Computed values

DFT-PBEsol predicts that the (010) surface of CV2 in Pbcn (8.5 Å film) has a surface energy of 3.72 J/m^2.
DFT-r2SCAN gives brannerite-type thorium titanate(010) (film thickness 5.7 Å) a surface energy of 1.12 J/m^2.
DFT-PBEsol predicts that Fe2CoAu(110) in Pmmm (film thickness 8.5 Å) has a surface energy of 1.87 J/m^2.
DFT-PBE gives Ga2AlPAs2(11-20) in P3m1 (film thickness 8.0 Å) a surface energy of 0.64 J/m^2.
DFT (LDA) gives the (11-20) surface of In3P2As in P3m1 (8.3 Å film) a surface energy of 0.71 J/m^2.
DFT-PBE gives zirconium nitride(10-10) in P63/mmc (film thickness 11.0 Å) (remark: doubtful: it includes the strain energy of another functional's geometry) a surface energy of 2.27 J/m^2.
DFT-PBEsol gives the (001) surface of B19 MoIr in Pmma (4.8 Å film) a surface energy of 2.80 J/m^2.
revTPSS predicts that the (110) surface of TiSnS4 in Imma (5.0 Å film) (remark: doubtful: it includes the strain energy of another functional's geometry) has a surface energy of 0.32 J/m^2.
SevenNet-0 (machine-learned potential) gives GaAl4P5(100) in I-4 (film thickness 17.4 Å) a surface energy of 1.33 J/m^2.
PET-OMat-S (machine-learned potential) predicts that the (10-10) surface of TaMoN2 in P-3m1 (5.0 Å film) has a surface energy of 1.73 J/m^2.
PET-OMAD-S (machine-learned potential) predicts that FeNiB2(010) in Pmn21 (film thickness 10.4 Å) has a surface energy of 2.68 J/m^2.
DFT-r2SCAN predicts that MgAlB4(100) in Immm (film thickness 6.1 Å) has a surface energy of 2.65 J/m^2.
PET-OMat-S (machine-learned potential) gives FeCo2Zn(110) in P4/mmm (film thickness 4.0 Å) a surface energy of 1.85 J/m^2.
MS2 predicts that NiAs-type vanadium phosphide(10-10) (film thickness 10.9 Å) (remark: doubtful: it includes the strain energy of another functional's geometry) has a surface energy of 1.86 J/m^2.
DFT-PBEsol predicts that hexagonal niobium disilicide(0001) (film thickness 11.0 Å) has a surface energy of 2.53 J/m^2.
PET-OMAD-S (machine-learned potential) predicts that aluminum nitride(10-10) (film thickness 13.6 Å) has a surface energy of 2.26 J/m^2.
MACE-MPA-0 (machine-learned potential) predicts that rock-salt lanthanum antimonide(001) (film thickness 9.7 Å) has a surface energy of 0.48 J/m^2.
PET-MAD-S 1.6 (machine-learned potential) gives TaTiC2(110) in P4/mmm (film thickness 6.6 Å) a surface energy of 1.85 J/m^2.
DFT (LDA) gives fluorite-type cobalt disilicide(111) (film thickness 9.2 Å) (remark: doubtful: it includes the strain energy of another functional's geometry) a surface energy of 1.85 J/m^2.
DFT-r2SCAN predicts that W3MoSi8(010) in Cmmm (film thickness 3.9 Å) (remark: doubtful: it includes the strain energy of another functional's geometry) has a surface energy of 2.54 J/m^2.
DFT-PBEsol gives MoPtNi(100) in Imm2 (film thickness 5.4 Å) a surface energy of 2.67 J/m^2.
DFT-PBE predicts that MgIn2TiN4(11-20) in P-6m2 (film thickness 3.5 Å) (remark: doubtful: it includes the strain energy of another functional's geometry) has a surface energy of 1.35 J/m^2.
MS2 predicts that NaLi2H3(10-10) in P-3m1 (film thickness 13.1 Å) (remark: doubtful: it includes the strain energy of another functional's geometry) has a surface energy of 0.72 J/m^2.
DFT-PBEsol gives PbZnSSe(11-20) in P3m1 (film thickness 3.9 Å) (remark: doubtful: it includes the strain energy of another functional's geometry) a surface energy of 0.19 J/m^2.